Simulation summary

## InGaZnO₄ in a low-density amorphous state at 4.75 g/cm³, Zn atom (bonded to 5 O; 3.70 Å from the defect) at an O vacancy (charge +2; the missing O was bonded to 1 In and 2 Ga; nearest metals In at 2.0 Å, Ga at 2.7 Å, Ga at 3.0 Å, Ga at 3.2 Å and Ga at 3.7 Å)
r2SCAN meta-GGA results
remark: not checked against measurements; a learned potential made the glass; includes a lasting rearrangement of the glass; without the cell's charged background, about 0.2 eV higher per unit of positive charge; with the core hole its sign may differ
Zn 1s binding energy shift in the initial-state approximation, relative to the Zn mean in the pristine film: 0.06 eV
initial-state chemical shift of the Zn 1s XPS binding energy from the same atom's defect-free value: 0.09 eV

## amorphous phase of In-Ga-Zn-O with 1:1:4 cation stoichiometry, Zn atom (bonded to 4 O; 3.68 Å from the defect) at an O vacancy holding two H (charge 0; as two H on metals; the missing O was bonded to 1 In and 3 Zn; nearest metals Zn at 1.9 Å, Zn at 2.1 Å, Zn at 2.3 Å, In at 2.6 Å and Zn at 3.1 Å)
r2SCAN meta-GGA results
remark: not checked against measurements; a learned potential made the glass; with the core hole its sign may differ
Zn 1s binding energy shift in the initial-state approximation, relative to the Zn mean in the pristine film: 0.12 eV
initial-state chemical shift of the Zn 1s XPS binding energy from the same atom's defect-free value: 0.06 eV

## amorphous In-Zn oxide (In:Zn = 2:1), Zn atom (bonded to 4 O; 4.00 Å from the defect) at an O vacancy (charge +2; the missing O was bonded to 3 In and 1 Zn; nearest metals Zn at 1.9 Å, In at 2.3 Å, In at 2.6 Å, In at 2.7 Å and In at 3.2 Å)
r2SCAN meta-GGA results
remark: not checked against measurements; a learned potential made the glass; without the cell's charged background, about 0.2 eV higher per unit of positive charge; with the core hole its sign may differ
Zn 1s binding energy shift in the initial-state approximation, relative to the Zn mean in the pristine film: 0.34 eV
initial-state chemical shift of the Zn 1s XPS binding energy from the same atom's defect-free value: 0.54 eV

## amorphous phase of In-Ga-Zn-O with 5:1:3 cation stoichiometry, Zn atom (bonded to 4 O; 2.95 Å from the defect) at an O vacancy holding one H (charge +1; as H on metal; the missing O was bonded to 1 Ga and 2 Zn; nearest metals Ga at 1.8 Å, Zn at 2.0 Å, Zn at 2.3 Å, Zn at 2.9 Å and Zn at 3.2 Å)
r2SCAN meta-GGA results
remark: not checked against measurements; a learned potential made the glass; without the cell's charged background, about 0.2 eV higher per unit of positive charge; with the core hole its sign may differ
Zn 1s binding energy shift in the initial-state approximation, relative to the Zn mean in the pristine film: 0.03 eV
initial-state chemical shift of the Zn 1s XPS binding energy from the same atom's defect-free value: 0.05 eV

## amorphous Ga-Zn oxide (Ga:Zn = 1:5), Zn atom (bonded to 4 O; 3.99 Å from the defect) at an O vacancy (charge +2; the missing O was bonded to 4 Zn; nearest metals Zn at 2.3 Å, Zn at 2.7 Å, Zn at 2.8 Å, Zn at 3.4 Å and Zn at 3.7 Å)
r2SCAN meta-GGA results
remark: not checked against measurements; a learned potential made the glass; without the cell's charged background, about 0.2 eV higher per unit of positive charge; with the core hole its sign may differ
Zn 1s binding energy shift in the initial-state approximation, relative to the Zn mean in the pristine film: -0.05 eV
initial-state chemical shift of the Zn 1s XPS binding energy from the same atom's defect-free value: -0.22 eV

## amorphous In-Zn-O with In:Zn = 1:1, Zn atom (bonded to 4 O and 1 H; to 4 O without the defect; 1.86 Å from the defect) at an O vacancy holding two H (charge +2; as one H on metal and a hydroxyl; the missing O was bonded to 2 In and 1 Zn; nearest metals Zn at 1.9 Å, In at 2.0 Å, In at 2.3 Å, In at 3.2 Å and In at 3.4 Å)
r2SCAN meta-GGA results
remark: not checked against measurements; a learned potential made the glass; without the cell's charged background, about 0.2 eV higher per unit of positive charge; with the core hole its sign may differ
Zn 1s binding energy shift in the initial-state approximation, relative to the Zn mean in the pristine film: 0.69 eV
initial-state chemical shift of the Zn 1s XPS binding energy from the same atom's defect-free value: 0.60 eV

## amorphous phase of In-Ga-Zn-O with 4:2:3 cation stoichiometry, Zn atom (bonded to 4 O; 2.69 Å from the defect) at interstitial H (charge +1; as a hydroxyl; nearest metals Ga at 2.4 Å, Zn at 2.5 Å, In at 2.5 Å, Zn at 2.7 Å and In at 2.7 Å)
r2SCAN meta-GGA results
remark: not checked against measurements; a learned potential made the glass; without the cell's charged background, about 0.2 eV higher per unit of positive charge; with the core hole its sign may differ
Zn 1s binding energy shift in the initial-state approximation, relative to the Zn mean in the pristine film: 0.24 eV
initial-state chemical shift of the Zn 1s XPS binding energy from the same atom's defect-free value: 0.03 eV

## amorphous phase of In-Ga-Zn-O with 1:3:6 cation stoichiometry, Zn atom (bonded to 4 O; 3.05 Å from the defect) at interstitial H (charge -1; as a hydroxyl; nearest metals Zn at 2.5 Å, Zn at 2.5 Å, Zn at 2.6 Å, Zn at 2.8 Å and Zn at 3.0 Å)
r2SCAN meta-GGA results
remark: not checked against measurements; a learned potential made the glass; it may ionize in a larger cell; metals trap two of the electrons, and in HSE06 such forms are almost never as stable as charge +1; without the cell's charged background, about 0.2 eV higher per unit of positive charge; with the core hole its sign may differ
Zn 1s binding energy shift in the initial-state approximation, relative to the Zn mean in the pristine film: -0.13 eV
initial-state chemical shift of the Zn 1s XPS binding energy from the same atom's defect-free value: -0.26 eV

## amorphous phase of In-Ga-Zn-O with 1:1:2 cation stoichiometry, Zn atom (bonded to 4 O; 3.91 Å from the defect) at an O vacancy holding one H (charge +1; as H on metal; the missing O was bonded to 1 In, 1 Ga and 2 Zn; nearest metals Zn at 1.6 Å, In at 2.0 Å, Ga at 2.5 Å, Zn at 3.1 Å and Zn at 3.3 Å)
r2SCAN meta-GGA results
remark: not checked against measurements; a learned potential made the glass; includes a lasting rearrangement of the glass; without the cell's charged background, about 0.2 eV higher per unit of positive charge; with the core hole its sign may differ
Zn 1s binding energy shift in the initial-state approximation, relative to the Zn mean in the pristine film: 0.13 eV
initial-state chemical shift of the Zn 1s XPS binding energy from the same atom's defect-free value: 0.46 eV

## amorphous phase of In-Ga-Zn-O with 2:1:1 cation stoichiometry, Zn atom (neighbours O at 1.89, 1.93 and 2.08 Å; H at 1.72 Å; nearest metal In at 2.93 Å; 1.72 Å from the defect) at an O vacancy holding two H (charge +2; as one H on metal and a hydroxyl; the missing O was bonded to 3 In and 1 Zn; nearest metals Zn at 1.8 Å, In at 2.1 Å, In at 2.4 Å, In at 2.4 Å and Ga at 3.8 Å)
r2SCAN meta-GGA results
remark: not checked against measurements; a learned potential made the glass; without the cell's charged background, about 0.2 eV higher per unit of positive charge; with the core hole its sign may differ
Zn 1s binding energy shift in the initial-state approximation, relative to the Zn mean in the pristine film: 0.87 eV
initial-state chemical shift of the Zn 1s XPS binding energy from the same atom's defect-free value: 0.97 eV

## amorphous phase of In-Ga-Zn-O with 3:1:2 cation stoichiometry, Zn atom (bonded to 4 O; 3.41 Å from the defect) at an O vacancy holding two H (charge +2; as one H on metal and a hydroxyl; the missing O was bonded to 2 In and 1 Ga; nearest metals In at 2.1 Å, In at 2.4 Å, Ga at 2.4 Å, Ga at 3.2 Å and Zn at 3.5 Å)
r2SCAN meta-GGA results
remark: not checked against measurements; a learned potential made the glass; without the cell's charged background, about 0.2 eV higher per unit of positive charge; with the core hole its sign may differ
Zn 1s binding energy shift in the initial-state approximation, relative to the Zn mean in the pristine film: -0.15 eV
initial-state chemical shift of the Zn 1s XPS binding energy from the same atom's defect-free value: -0.09 eV